First-principles data

With MACE-MPA-0 (machine-learned potential), we obtain for V2MnRu3 (P4/mmm) (remark: not the ground state) a Voigt–Reuss–Hill shear modulus of 79.85 GPa, a Young's modulus E in the Hill approximation of 212.9 GPa, a C11 of 303.5 GPa, a C12 of 184.9 GPa, a C13 of 173.5 GPa and a C33 of 257.3 GPa.
Calculations on monoclinic Mg3 O5 Sr1 Zn1 (Cm) with r²SCAN yield a mean interatomic distance between magnesium and its 5 nearest neighbouring atoms of 2.118 Å and a mean interatomic distance between zinc and its 5 nearest neighbouring atoms of 2.092 Å.
Calculations on the (110) surface of Ru2AuAl3 (P4/mmm) (4.3 Å film) with GGA-PBEsol yield an E_surf of 2.03 J/m².
With r²SCAN, we obtain for Nb2Co3Cu (Ama2) a calculated band-gap energy of 0.00 eV.
With PET-OMat-S (machine-learned potential), we obtain for the hexagonal Mg2 Pt1 Sn1(112̄0) surface (P6₃/mmc) (11.5 Å film) an E_surf of 0.75 J/m².
Calculations on the tetragonal Cu1 In1 Pt2(100) surface (I4/mmm) (4.0 Å film) with HSE (remark: doubtful: the k-mesh, or the interpolation on it, may be too coarse) yield a work function φ of 4.80 eV.
With r²SCAN, we obtain for M'-LuTaO4 (P2/c) a calculated band-gap energy of 4.55 eV.
With HSE, we obtain for a neutral As vacancy in SrScAs (P4/nmm) (48-atom cell, from the pure elements) (remark: doubtful: it includes the strain energy of another functional's geometry) a formation energy of 4.02 eV.